Simulation summary

| compound | symmetry | system | theory | remark | result |
|---|---|---|---|---|---|
| C2H4_ads on iridium (111) | - | - | rev-vdW-DF2 | this method missed its lab check on binding energies | adsorption free energy in the harmonic approximation at 200 °C and 10 Pa -0.14 eV; adsorption free energy in the harmonic approximation at 300 °C and 10 Pa 0.11 eV; adsorption free energy in the harmonic approximation at 400 °C and 10 Pa 0.36 eV |
| [Ce(OH)2(H2O)5]⁺(aq) | - | capped trigonal prismatic, doublet | B3LYP-D4/C-PCM with 12 explicit outer waters | - | average cerium–hydroxide bond distance 2.346 Å; d_avg(Ce–OH₂) 2.632 Å; mean number of hydrogen bonds accepted from the solute by outer-shell water molecules 10; mean number of H-bonds accepted by the solute from the outer waters 7 |
| gas-phase reaction HfCl(NMe2)3 → HfCl(NMe2)2 + NMe2 | - | - | r2SCAN-D4//PBE0-D3(BJ) | not checked against measurements | bond dissociation enthalpy at 298 K 376.0 kJ mol⁻¹ |
| gas-phase protolysis Ni(CH2CHCH2)Cp + HCOOH → Ni(HCOO)Cp + CH3CHCH2 | - | - | PBE0-D3(BJ)//ωB97X-D3(BJ) | the same calculation in ωB97M-V missed its lab check on activation energies | enthalpy of activation at 298 K (triplet pathway, from separated reactants) 22.3 kJ mol⁻¹ |
| single NH3 molecule on freestanding graphene with a pore formed by removing one six-carbon ring and substituting O for the 6 edge atoms | - | - | rev-vdW-DF2 on r2SCAN+rVV10 geometries | r2SCAN+rVV10 missed its lab check on the few such cases measured | physisorption energy (negative if bound) -0.201 eV |
| NbF5 + AlCl3 → NbClF4 + AlCl2F (gas-phase ligand exchange) | - | - | ωB97M-V//ωB97X-D3(BJ) | not checked against measurements | enthalpy change from reactants to products at 298 K 7.5 kJ mol⁻¹; Gibbs free energy of the products relative to the reactants at 100 °C and 1 bar 1.3 kJ mol⁻¹; Gibbs free energy of the products relative to the reactants at 200 °C and 1 bar -0.3 kJ mol⁻¹; Gibbs free energy of the products relative to the reactants at 300 °C and 1 bar -1.8 kJ mol⁻¹; Gibbs free energy of the products relative to the reactants at 400 °C and 1 bar -3.4 kJ mol⁻¹ |
| gas-phase ion-pair formation e⁻ + BMe(NH2)2 → B(NH2)2⁺ + CH3⁻ + e⁻ | - | - | PBE0-D3(BJ)//ωB97X-D3(BJ) | not checked against measurements | 0 K thermochemical limit for the reaction 10.30 eV |
| a-InGaZnO (In:Ga:Zn = 3:1:2) | - | O atom (bonded to 2 In and 1 Ga; to 2 In, 1 Ga and 1 Zn without the defect; 2.55 Å from the defect) at an O vacancy (charge +2; the missing O was bonded to 2 In, 1 Ga and 1 Zn; nearest metals In at 2.1 Å, In at 2.3 Å, Ga at 2.4 Å, Zn at 2.9 Å and Ga at 3.3 Å) | LAK on r2SCAN geometries | such values missed their lab check; a learned potential made the glass; includes a lasting rearrangement of the glass | ¹⁷O quadrupole coupling C_Q (eQV_zz/h) -2.84 MHz |
| disilicon dinitride oxide | Cmc2_1 | C-vacancy pair (C_N–V_N), charge +3, spin 1/2, about C1 symmetry, nucleus: Si with 1 O at 1.61 Å, 2 N at 1.71 to 1.72 Å and 1 C at 1.81 Å, 1.81 Å from the atom with the most spin | PBEsol on HSE06 geometries | - | site spin magnetisation (Voronoi-cell integration) 0.009 electrons |
| WCl6 adsorbed on bare cubic TaN(100), distorted | - | coverage 0.65 per nm², intact | rev-vdW-DF2 | the thin slab distorts; the surface is metastable, as it has a lower form; at best metastable, as a reacted form is lower in r2SCAN+rVV10 | shortest interfacial Cl-Ta bond, adsorbate Cl to substrate Ta 2.49 Å |
| amorphous SiO2 surface with 4.1 OH groups per nm² after chemisorption of Mo(CO)6 as Mo(CO)5* with elimination of CO | - | reaction Mo(CO)5* + H2 → Mo(CO)5(H2) (which leaves the surface), 1.45 nm² cell, gas at 10 Pa | transition-state theory on ωB97M-V//r2SCAN+rVV10 | not checked against measurements; one patch of a glass that a learned potential made; the slab has a lower form | common logarithm of the net per-site reaction rate in s⁻¹ at 150 °C, competition from other reactions ignored -0.9; common logarithm of the net per-site reaction rate in s⁻¹ at 250 °C, competition from other reactions ignored 0.2; common logarithm of the net per-site reaction rate in s⁻¹ at 350 °C, competition from other reactions ignored 0.9; common logarithm of the net per-site reaction rate in s⁻¹ at 450 °C, competition from other reactions ignored 1.4 |
| 3C-SiC (F-43m) with Te on 1.56% of the C sites (7.6×10²⁰ cm⁻³) | - | periodic array of neutral dopants, at the undoped r2SCAN lattice, no spin-orbit coupling | LAK on r2SCAN geometries | not checked against measurements | energy of the lowest split conduction-band-edge level in the doped crystal relative to the undoped edge -0.593 eV; spectral weight carried by the lowest level arising from the conduction-band-edge splitting 30 %; doping-induced shift of the second-lowest level of the split conduction band edge 0.000 eV; spectral weight of the first excited sublevel of the split conduction band minimum (CBM) 66 % |
| amorphous Si3N4 with 4.3 NH2 and 4.3 NH per nm² | - | reaction N-H* + Ru(EtCp)2 → N-Ru(EtCp)* + EtCpH (Ru(EtCp)2 = bis(ethylcyclopentadienyl)ruthenium) at a full inhibitor layer of dichlorodimethylsilane (bound by SiMe2Cl2 + H* → SiC2H6Cl* + HCl; 2.6 per nm²), 1.16 nm² cell | ωB97M-V//r2SCAN+rVV10 | not checked against measurements; its edge-sharing tetrahedra may be unusually reactive; one patch of a glass that a learned potential made; the separated products may be too high; the slab has a lower form | ΔE, separated reactants → separated products 2.19 eV |
| an isolated pair of neutral N and Zr atoms | - | lowest electronic state found, the interaction energy over the bare nuclei's repulsion | scalar-relativistic r2SCAN | not checked against measurements; r2SCAN's free Zr atom has a configuration that isn't the lowest in CCSD(T) | screening function at an interatomic distance of 0.8 Å 0.0229; screening function at an interatomic distance of 0.9 Å 0.0145; screening function at an interatomic distance of 1 Å 0.00870; screening function at an interatomic distance of 1.1 Å 0.00477; screening function at an interatomic distance of 1.2 Å 0.00211; screening function at an interatomic distance of 1.3 Å 0.000298 |
| Gd-doped wurtzite AlN with Gd on 8.33% of cation sites | - | (0001) film at -1% biaxial strain, one quasi-random Al44Gd4N48 cell, uniform polarization reversal through the layered hexagonal structure | r2SCAN | - | ferroelectric polarization Ps along c, half of the total reversal 2P_s 132.0 μC cm⁻² |
| gaseous OsOF | - | name: fluorooxoosmium | ωB97M-V//ωB97X-D3(BJ) | not checked against measurements; a ground state's spin is unsure; spin-contaminated | adiabatic ionization energy 9.62 eV |